Computed values

compound; symmetry; system; functional; remark; result
Co8Ge5Si3; R3; pressurized to 9 GPa; revPBE; -; density of electronic states g(E) within roughly 0.4 eV on either side of the Fermi level 0.412 states/eV per atom
Ga2STe; P4/mmm; pressurized to 1 GPa; GGA-PBE; -; "density of electronic states g(E) within roughly 0.2 eV on either side of the Fermi level 0.314 states/eV per atom; ⟨vF⟩ 9.448 10⁵ m/s"
Ge8S3Se5; P2/m; -; GGA-PBEsol; -; ΔEf -0.26 eV per atom
InGaO3; I4/mcm; at 3 GPa; GGA-PBE; -; "cell length a 5.484 Å; c lattice constant 7.342 Å; density ρ 6.996 g/cm^3; average nearest-neighbor distance ⟨dNN⟩ 2.001 Å; min. O–1NN distance 1.836 Å; distance from oxygen to the furthest atom in its first coordination sphere 2.240 Å"
Cu3Ni3Sn2; Pmm2; (001) plane strained biaxially by -1%; MACE-MPA-0 (machine-learned potential); -; "elastic strain energy 1.650 meV per atom; mean biaxial stress (tension positive) -1.962 GPa"
Co4GeSi3; P21; -; AM05; -; density of electronic states g(E) within roughly 0.4 eV on either side of the Fermi level 0.396 states/eV per atom
BaO6SrZr2; Amm2; under uniaxial strain of -0.75% in the [010] direction; GGA-PBEsol; doubtful; hole effective mass mh* harmonically averaged over directions 1.281 m_0
infinite-layer FeO2Sr; P4/mmm; -; GGA-PBE; -; magnetic moment per atom 0.78 Bohr magnetons per atom
N2NbTa; P-6m2; -; GGA-PBE; -; lowest Γ-point phonon frequency excluding acoustic modes (imaginary reported as negative) 141.2 cm-1
Ge2Pt7Si2; P3m1; -; GGA-PBEsol; -; density of electronic states g(E) within roughly 0.4 eV on either side of the Fermi level 0.260 states/eV per atom
nickel oxide (NiO); R-3m; (11-20) plane strained biaxially by +3%; rigid-ion Morse (force field); -; "elastic strain energy 18.74 meV per atom; mean biaxial stress (tension positive) 10.42 GPa"
Sr2HfSnO6; P4/mmm; -; HSE06@PBE; -; calculated bandgap 4.44 eV